Simulation summary

Within r2SCAN+SOC, orthorhombic PtMo3Nb4 in Pmmm (+4.5% biaxial strain in the (001) plane, other dimensions held) is found to have an average DOS within approximately ±0.2 eV of the Fermi level of 0.702 states/eV per atom, an elastic strain energy of 94.16 meV per atom and a mean in-plane normal stress in the tension-positive convention of 18.08 GPa. MoCu6Zn in P4/mmm was studied in r²SCAN, where its average DOS within approximately ±0.2 eV of the Fermi level equals 0.671 states/eV per atom. Within GGA-PBEsol, rhombohedral IrBaCl6 in R-3m is found to have an average DOS within approximately ±0.2 eV of the Fermi level of 0.758 states/eV per atom, a degree of spin polarisation around EF of -30.25 %, a GH of 11.30 GPa, a Young's modulus E in the Hill approximation of 29.72 GPa, a single-crystal elastic constant C11 of 29.38 GPa and a single-crystal elastic constant C12 of 17.33 GPa. Ti4Ni3Cu in Pmmm was studied in GGA-PBEsol, where its average DOS within approximately ±0.2 eV of the Fermi level equals 1.333 states/eV per atom. Within mBEEF, rhombohedral Ni3Cd2Si in R-3m (on the lattice of Mg2Ni3Si) is found to have an average DOS within approximately ±0.2 eV of the Fermi level of 0.371 states/eV per atom. Within BEEF-vdW, orthorhombic NbTaHf2Ge2 in Immm (+4.5% shear strain between [001] and [010]) is found to have an average DOS within approximately ±0.2 eV of the Fermi level of 0.476 states/eV per atom, an elastic strain energy of 8.818 meV per atom and a τ_shear of 3.335 GPa. Within PBEsol+SOC, TaNb2Rh3 in P4/mmm is found to have an average DOS within approximately ±0.2 eV of the Fermi level of 0.799 states/eV per atom. Within AM05, tetragonal GaIn2Zr3 in P4/mmm is found to have an average DOS within approximately ±0.2 eV of the Fermi level of 0.729 states/eV per atom. tetragonal Sn3Ge2C in I-4m2 (+1% uniaxial strain along [001]) was studied in OFR2, where its average DOS within approximately ±0.2 eV of the Fermi level equals 0.140 states/eV per atom. tetragonal Al2Mg6Ba in P4/mmm was studied in vdW-DF-cx, where its average DOS within approximately ±0.2 eV of the Fermi level equals 0.423 states/eV per atom. Within SG4, tetragonal CuLa2Sr in P4mm is found to have an average DOS within approximately ±0.2 eV of the Fermi level of 1.124 states/eV per atom and an average Fermi velocity of 2.671 10⁵ m/s. orthorhombic AgPtCa6 in Amm2 (+2.25% uniaxial strain along [010]) was studied in GGA-PBEsol, where its average DOS within approximately ±0.2 eV of the Fermi level equals 0.760 states/eV per atom, its elastic strain energy equals 1.188 meV per atom and its applied uniaxial stress (σ > 0 for tension) equals 0.561 GPa. hexagonal Sn2PtTi6 in P-62m was studied in GGA-PBEsol, where its average DOS within approximately ±0.2 eV of the Fermi level equals 0.933 states/eV per atom, its GH equals 56.27 GPa, its Young's modulus E in the Hill approximation equals 147.8 GPa, its single-crystal elastic constant C11 equals 207.5 GPa, its single-crystal elastic constant C12 equals 108.9 GPa and its single-crystal elastic constant C13 equals 103.1 GPa. NdCoSi3 in I4mm was studied in r²SCAN, where its average DOS within approximately ±0.2 eV of the Fermi level equals 0.991 states/eV per atom, its degree of spin polarisation around EF equals 70.10 % and its largest on-site spin moment equals 3.172 μ_B. tetragonal Cu6MoNb in P4/mmm (on the lattice of NbMoAl6) was studied in SOGGA, where its average DOS within approximately ±0.2 eV of the Fermi level equals 1.126 states/eV per atom, its degree of spin polarisation around EF equals 13.55 % and its largest on-site spin moment equals 1.165 μ_B. tetragonal Al3NiPtRh in P4mm was studied in LDA, where its average DOS within approximately ±0.2 eV of the Fermi level equals 0.340 states/eV per atom.